DFT results

Crystal  Symmetry  System  Functional  Remark  Result
Re on W's site in free-standing monolayer WSe2 (2H) under 2% biaxial compression  -  -  hybrid DFT (HSE06)  a hybrid suits the metal reservoir poorly; a lower bound, as the guest's own compounds aren't counted; not checked against measurements  uncharged-defect formation energy (W-rich, μ_Re from bulk hcp Re) 1.52 eV; uncharged-defect formation energy (Se-rich, μ_Re from bulk hcp Re) -0.39 eV
cubic scandium oxide  #206  Hf-on-Sc substitution, Wyckoff position 24d, coordinated by 6 O at an average distance of 2.12 Å  DFT (r2SCAN)  this charge state isn't settled  Q_Bader(Hf), q = +1 2.68 e; Q_Bader(Hf), q = -1 2.06 e
the gas-phase ion-pair formation e⁻ + InCl2(OSiH3) → InCl2⁻ + SiH3O⁺ (rearranged) + e⁻  -  -  CCSD(T)//ωB97X-D3(BJ)  not checked against measurements  Eth (thermochemical, 0 K) 6.59 eV
Ca3Hg2  #127  r2SCAN-optimized geometry  r²SCAN + Boltzmann transport with a constant mean free path  not checked against measurements  transverse orbital magnetoresistance ratio averaged over three axes for field times mean free path of 100 T nm 4.8 %; transverse orbital magnetoresistance ratio averaged over three axes for field times mean free path of 1000 T nm 65 %; orbital Δρ/ρ (B ∥ I, three-axis average, Bℓ = 100 T nm) 2.0 %; orbital Δρ/ρ (B ∥ I, three-axis average, Bℓ = 1000 T nm) 22 %
the reaction HCN* → CH* + N* on Ni(111)  -  -  r²SCAN+rVV10//rev-vdW-DF2  not checked against measurements  reaction energy relative to isolated adsorbed species, without coadsorbate interactions 0.30 eV
the gas-phase dissociation MoBr(CO)2⁻ → Mo(CO)2⁻ + Br  -  -  ωB97M-V//ωB97X-D3(BJ)  not checked against measurements; unsure, as CCSD(T) disagrees  E_diss at 0 K 5.04 eV
clean TiN (100) facet  -  reaction pyridine → C5H4N* + H* (by C-H scission, with the H going to the surface's N), 1.16 nm² surface unit cell  r²SCAN+rVV10  its electronic state is in doubt  q_Bader of the reacting Ti atom at the transition state 1.85 e; q_Bader of the reacting N atom at the transition state -1.71 e; q_Bader of the reacting C atom at the transition state 0.14 e; q_Bader of the reacting H atom at the transition state 0.33 e
Sb substituting for Si at the coincidence interface of tetragonal MoSi2(110) with β-Si3N4(0001)  -  Γ = 1/0.53 atoms/nm², 3:1 interface supercell, twisted by 29.9°, Si3N4 lattice strained 3.1% and 2.8%  DFT (PBEsol)  the same calculation in r2SCAN missed its lab check; an idealized interface, with no sites tried inside the Si3N4; the fracture surfaces are metastable  Rice-Wang change in work of separation per solute atom, solute on the MoSi2 fracture surface (negative if embrittling) -0.70 eV
step SiH4* + I* → SiH3* + HI* on NbSi2(10-12) with Si termination  -  -  r²SCAN+rVV10//rev-vdW-DF2  the same calculation in rev-vdW-DF2 missed its lab check; a lower path, on which other bonds change too, may exist  transition-state energy relative to the separately adsorbed reactants 1.81 eV
hydrogenated a-C containing 36 atom % H (C96H54 supercell)  -  one He atom, site: one cell's bottleneck, ring: 23 C, center to nearest atom of undisturbed glass: 1.66 Å, shortest contact: He–H 1.74 Å  PBE0-D3(BJ) on r²SCAN+rVV10 geometries  not checked against measurements; the glass is a bond-switching model  activation energy for permeation, from the gas phase to the top of the easiest path through the glass 0.45 eV; percolation barrier for diffusion through the glass, measured from the deepest site 0.45 eV
neutral O atom interacting with a neutral Y atom in vacuum  -  lowest potential curve found, separated-atom asymptote set to zero  scalar-relativistic CCSD(T)  not checked against measurements  interaction potential at an internuclear distance of 0.3 Å 2543.9 eV; interaction potential at an internuclear distance of 0.35 Å 1732.2 eV; interaction potential at an internuclear distance of 0.4 Å 1219.3 eV; interaction potential at an internuclear distance of 0.45 Å 885.2 eV; interaction potential at an internuclear distance of 0.5 Å 659.7 eV; interaction potential at an internuclear distance of 0.6 Å 382.4 eV
rutile TiO2 with 1 Ge for Ti in 8 formula units  -  (110) film at -2% biaxial strain, space group C2/m, the ideal rutile cell's axes a ≤ b, single domain at 0 K and fixed strain  DFT-LDA  the same calculation in r2SCAN+rVV10 missed its lab check; for one orientation of the dopants; undoped rutile TiO2 comes out much too soft  lowest eigenvalue of ε(0) 43.9; principal static dielectric constant ε2 (ε1 ≤ ε2 ≤ ε3) 60.9; ε_static (largest eigenvalue) 71.8
gas-phase reaction AlBr2I → AlBr2 + I  -  -  optB88-vdW//PBE0-D3(BJ)  not checked against measurements  molar reaction enthalpy at 298 K 304.3 kJ mol⁻¹
Te-doped tetragonal ZrO2 (P42/nmc) with 6.25% of the cation sites substituted  -  relaxed lattice parameters and positions (zero stress), one Zr30Te2O64 SQS, no configurational averaging  hybrid DFT (HSE06)  the same calculation in r2SCAN+rVV10 missed its lab check; the tetragonal cell is distorted, and is tetragonal only on average  direction-averaged clamped-strain static permittivity 49.1; lowest principal static dielectric constant at constant strain 22.8; ε2^S (static, ε1^S ≤ ε2^S ≤ ε3^S, principal values) 51.5; largest principal static εr at constant strain 72.9
amorphous In-Zn oxide (In:Zn = 1:2)  -  Zn atom (bonded to 4 O; 2.44 Å from the defect) at an O vacancy holding two H (charge +2; as one H on metal and a hydroxyl; the missing O was bonded to 2 In and 2 Zn; nearest metals Zn at 2.0 Å, In at 2.1 Å, In at 2.6 Å, Zn at 3.0 Å and Zn at 3.0 Å)  DFT (r2SCAN)  such values missed their lab check; a learned potential made the glass  electric quadrupole interaction constant C_Q(⁶⁷Zn) 20.7 MHz; asymmetry parameter of the nuclear quadrupole interaction 0.67
the gas-phase dissociative ionization e⁻ + CoH(CO)4 → Co(CO)4 + H⁺ + 2 e⁻  -  -  B2GP-PLYP-D3(BJ)//ωB97X-D3(BJ)  not checked against measurements; the double hybrid and the other functionals disagree; spin-contaminated  Eth (thermochemical, 0 K) 17.55 eV